Crystal	Space group	Method	Remark	ΔH_mix relative to Nb3Co3Ge2Si (P-62m) and Ta3Co3Ge2Si (P-62m) [meV atom⁻¹]
Co3Nb2TaGe2Si	Amm2	revPBE	doubtful: it includes the strain energy of another functional's geometry	-1.198